DFT results

O at the asymmetric 52.2° grain boundary (3 -4 0)/(2 -11 10) (Σ75) in CsCl-type NiAl, lowest arrangement found, 1.63 solute atoms per nm²; DFT-PBEsol (remark: not checked against measurements; the solute changed the boundary's structure; a lower structure may exist; may depend on the cell's size); segregation energy from its most stable site in bulk NiAl (negative if bound) (mean per solute atom): -2.45 eV